Calculated properties

clean Ru(0001) vs. amorphous TiO2 with 4.1 OH/nm², initial uptake of dicarbonyl(cyclopentadienyl)(ethyl)ruthenium with no inhibitor, precursor at 10 Pa
functional: transition-state theory on rev-vdW-DF2//r2SCAN+rVV10 (no better than guessing on published processes)
remark: this method missed its lab check on sticking probabilities; first steps on ideal surfaces, not a film's selectivity; one patch of a glass that a learned potential made; this approach missed its lab check on selectivity; uptake on Ru(0001) may be too high
decadic logarithm of the uptake rate ratio r(Ru(0001))/r(TiO2) at 150 °C: 7.9
decadic logarithm of the uptake rate ratio r(Ru(0001))/r(TiO2) at 250 °C: 7.5
decadic logarithm of the uptake rate ratio r(Ru(0001))/r(TiO2) at 350 °C: 7.1